Q: What does GGA-PBEsol give for the band of the N-C stretch of CH3 bonded to N (mixed with the C-C stretch of CH3 bonded to C; 2 modes per cell) at the reacting site after the step O-H* + O-Hf(NEtMe)3* → (O)2Hf(NEtMe)2* + HNEtMe (earlier: Hf(NEtMe)4 binds at O-H and loses NEtMe as HNEtMe) on amorphous SiO₂ with 4.1 OH/nm² (slab model with a cell area of 1.5 nm²) (remark: one small patch, and a learned potential made the glass; the product may have lower forms)?
A: The average interatomic distance in the bonds that stretch is 1.453 angstrom.

Q: What does rev-vdW-DF2 give for the band of the Si-H stretch of SiH bonded to three Si (3 modes per cell) at the reacting site after the step SiH2Cl2(g) → SiHCl2* + H* (at two bonded surface atoms (bare Si and bare Si)) on (110)-oriented silicon with hydrogen surface termination outside the reaction site (slab model with a cell area of 1.3 nm²) (remark: the product may have lower forms)?
A: The average interatomic distance in the bonds that stretch is 1.505 angstrom.